Computed values

Q: What does transition-state theory on rev-vdW-DF2//r2SCAN+rVV10 give for the reaction Si(nBu)(OH)3 → Si(nBu)(OH)2* + OH* (Si(nBu)(OH)3 = butyltrihydroxysilane) on OH-terminated amorphous HfO2 (6.7 OH nm⁻²) (1.19 nm² periodic slab, gas held at 10 Pa) (remark: this method missed its lab check on sticking probabilities; one patch of a glass that a learned potential made; other bonds change too; with estimated vibrations)?
A: The log10 of the rate constant of the reaction from the adsorbed state in s⁻¹ (250 °C) is 5.9.

Task: estimate the transition-state theory on rev-vdW-DF2//r2SCAN+rVV10 result for the reaction Ru(EtCp)2 → Ru(EtCp)* + EtCp* (Ru(EtCp)2 = bis(ethylcyclopentadienyl)ruthenium) on bare W(110) (1.13 nm² cell, gas at 10 Pa) (remark: this method missed its lab check on sticking probabilities; a higher saddle may lie on the way; crowded by its periodic images; the adsorbed molecule has a nearly broken bond; with estimated vibrations).
Answer: log10 of the rate constant of the reaction from the adsorbed state in s⁻¹ (250 °C) 4.6

Task: estimate the transition-state theory on HSE06-D3(BJ)//r2SCAN+rVV10 result for the reaction O-[C4H12NSi]* + Hf(NEtMe)4 → O-Hf(NEtMe)3* + [C4H12NSi]NEtMe (Hf(NEtMe)4 = tetrakis(ethylmethylamido)hafnium) at a full inhibitor layer of bis(dimethylamino)dimethylsilane (bound by SiMe2(NMe2)2 + H* → SiC4H12N* + C2H7N; 2.1 per nm²) on amorphous SiO2 with 4.1 OH per nm² (1.45 nm² cell, gas at 10 Pa) (remark: not checked against measurements; an unconfirmed saddle; one patch of a glass that a learned potential made; the slab has a lower form; with estimated vibrations).
Answer: log10 of the rate constant of the reaction from the adsorbed state in s⁻¹ (250 °C) -15.9

Task: estimate the transition-state theory on ωB97M-V//r2SCAN+rVV10 result for the reaction Mo(CO)6 → Mo(CO)5* + CO at a full inhibitor layer of HCOOH (bound by HCOOH + OH* → CHO2* + H2O; 4.5 per nm²), less one molecule per cell, on OH-terminated amorphous Al2O3 (7.2 OH nm⁻²) (1.11 nm² periodic slab, gas held at 10 Pa) (remark: not checked against measurements; one patch of a glass that a learned potential made; the slab has a lower form; with estimated vibrations).
Answer: log10 of the rate constant of the reaction from the adsorbed state in s⁻¹ (250 °C) 0.2

Q: What does transition-state theory on optB88-vdW//r2SCAN+rVV10 give for the reaction Ru(dmbd)(CO)3 → C9H9O3Ru* + H* (by C-H scission; Ru(dmbd)(CO)3 = tricarbonyl(2,3-dimethylbutadiene)ruthenium) on clean Ru(0001) surface (1.01 nm² periodic slab, gas held at 10 Pa) (remark: r2SCAN+rVV10 missed its lab check on sticking probabilities; with estimated vibrations)?
A: The log10 of the rate constant of the reaction from the adsorbed state in s⁻¹ (250 °C) is 10.6.

Q: What does transition-state theory on rev-vdW-DF2//r2SCAN+rVV10 give for the reaction O-H* + Ru(PhEt)(Et-chd) → O-Ru(Et-chd)(PhEt·H)* (Ru(PhEt)(Et-chd) = (1-ethyl-1,4-cyclohexadiene)(ethylbenzene)ruthenium) on Cu2O(100) model of the Cu native oxide, with 5.6 bridging OH sites per nm² (1.43 nm² periodic slab, gas held at 10 Pa) (remark: this method missed its lab check on sticking probabilities; a lower path may exist; crowded by its periodic images; with estimated vibrations)?
A: The log10 of the rate constant of the reaction from the adsorbed state in s⁻¹ (250 °C) is -2.7.

Q: What does transition-state theory on optB88-vdW//r2SCAN+rVV10 give for the reaction Si-H* + RuO4 → Si-(RuO4·H)* on H/Si(100)-(2×1) at one H per dimer atom (1.18 nm² periodic slab, gas held at 10 Pa) (remark: r2SCAN+rVV10 missed its lab check on sticking probabilities; a lower path may exist; a lower, reacted state exists; an electron probably moves on adsorption; with estimated vibrations)?
A: The log10 of the rate constant of the reaction from the adsorbed state in s⁻¹ (250 °C) is 10.0.

Task: estimate the transition-state theory on rev-vdW-DF2//r2SCAN+rVV10 result for the reaction BuSH → SBu* + H* (by S-H scission, with the H going to the surface's N; BuSH = butanethiol) on bare (100) face of TiN (1.16 nm² periodic slab, gas held at 10 Pa) (remark: this method missed its lab check on sticking probabilities; with estimated vibrations).
Answer: log10 of the rate constant of the reaction from the adsorbed state in s⁻¹ (250 °C) 11.5

Task: estimate the transition-state theory on HSE06-D3(BJ)//r2SCAN+rVV10 result for the reaction Mo(MeCp)(CO)2(NO) → Mo(MeCp)(CO)(NO)* + CO (Mo(MeCp)(CO)2(NO) = dicarbonyl(methylcyclopentadienyl)(nitrosyl)molybdenum) at a full inhibitor layer of acetic acid (bound by AcOH + NH2* → C2H3O2* + NH3; 4.3 per nm²) on non-crystalline Si3N4 with 4.3 surface NH2 and 4.3 surface NH per square nanometer (1.16 nm² periodic slab, gas held at 10 Pa) (remark: not checked against measurements; an unconfirmed saddle; its edge-sharing tetrahedra may be unusually reactive; one patch of a glass that a learned potential made; the slab has a lower form; with estimated vibrations).
Answer: log10 of the rate constant of the reaction from the adsorbed state in s⁻¹ (250 °C) -14.5

Task: estimate the transition-state theory on optB88-vdW//r2SCAN+rVV10 result for the reaction MoCl5 → MoCl5* (between the inhibitors) at a full inhibitor layer of butylphosphonic acid (bound by BuPO3H2 → PC4H10O3* + H*; 3.8 per nm²) on bare C54-phase TiSi2(001) (1.57 nm² periodic slab, gas held at 10 Pa) (remark: not checked against measurements; each molecule is taken to wait as the bound ion; from a constrained structure, not a true saddle; the adsorbed precursor is ionized, so this holds only at about one per cell; the slab has a lower form; the top may be a constrained point on the way into the layer; with estimated vibrations).
Answer: log10 of the rate constant of the reaction from the adsorbed state in s⁻¹ (400 °C) 9.2

Q: What does transition-state theory on optB88-vdW//r2SCAN+rVV10 give for the reaction GaMe3 → GaMe2* + Me* (GaMe3 = trimethylgallium) at a full inhibitor layer of aniline (bound by aniline → C6H6N* + ½ H2; 2.6 per nm²) on clean Mo(110) surface (1.54 nm² periodic slab, gas held at 10 Pa) (remark: not checked against measurements; an unconfirmed saddle; its electronic state is in doubt; the inhibitors move aside, over an unknown barrier; with estimated vibrations)?
A: The log10 of the rate constant of the reaction from the adsorbed state in s⁻¹ (250 °C) is -8.0.

Q: What does transition-state theory on rev-vdW-DF2//r2SCAN+rVV10 give for the reaction O-H* + Ru(PhEt)(Et-chd) → O-Ru(Et-chd)(PhEt·H)* (Ru(PhEt)(Et-chd) = (1-ethyl-1,4-cyclohexadiene)(ethylbenzene)ruthenium) on hydroxylated m-ZrO2(-111) with 4.5 bridging OH/nm² (1.33 nm² periodic slab, gas held at 10 Pa) (remark: this method missed its lab check on sticking probabilities; a higher saddle may lie on the way; a lower path may exist; with estimated vibrations)?
A: The log10 of the rate constant of the reaction from the adsorbed state in s⁻¹ (250 °C) is -8.2.

Task: estimate the transition-state theory on HSE06-D3(BJ)//r2SCAN+rVV10 result for the reaction O-H* + Ti(NMe2)4 → O-Ti(NMe2)3* + HNMe2 (Ti(NMe2)4 = tetrakis(dimethylamido)titanium) at a full inhibitor layer of butanethiol (bound by BuSH + OH* → C4H9S* + H2O; 2.7 per nm²) on OH-terminated amorphous TiO2 (4.1 OH nm⁻²) (1.46 nm² periodic slab, gas held at 10 Pa) (remark: not checked against measurements; a lower path may exist; a surface atom is drawn up, over an unknown barrier; from a constrained structure, not a true saddle; one patch of a glass that a learned potential made; the top may be a constrained point on the way into the layer; with estimated vibrations).
Answer: log10 of the rate constant of the reaction from the adsorbed state in s⁻¹ (250 °C) 2.5

Task: estimate the transition-state theory on ωB97M-V//r2SCAN+rVV10 result for the reaction [C6H5N]H* + Hf(NMe2)4 → [C6H5N]Hf(NMe2)3* + HNMe2 (Hf(NMe2)4 = tetrakis(dimethylamido)hafnium) at a full inhibitor layer of aniline (bound by aniline + OH* → C6H6N* + H2O; 3.9 per nm²), less one molecule per cell, on OH-terminated amorphous Ta2O5 (4.7 OH nm⁻²) (1.27 nm² periodic slab, gas held at 10 Pa) (remark: not checked against measurements; from a constrained structure, not a true saddle; one patch of a glass that a learned potential made; the slab has a lower form; the true top may be higher; with estimated vibrations).
Answer: log10 of the rate constant of the reaction from the adsorbed state in s⁻¹ (250 °C) 1.7

Task: estimate the transition-state theory on optB88-vdW//r2SCAN+rVV10 result for the reaction Ru(tmm)(CO)3 → Ru(tmm)(CO)2* + CO (Ru(tmm)(CO)3 = tricarbonyl(trimethylenemethane)ruthenium) at a full inhibitor layer of acetylacetone (enol) (bound by Hacac + OH* → C5H7O2* + H2O; 2.8 per nm²) on wurtzite CoO(0001) with 5.7 bridging OH per nm² (a model of native cobalt oxide) (1.40 nm² periodic slab, gas held at 10 Pa) (remark: not checked against measurements; a higher saddle may lie on the way; this method nearly closes the oxide's gap; with estimated vibrations).
Answer: log10 of the rate constant of the reaction from the adsorbed state in s⁻¹ (250 °C) -11.9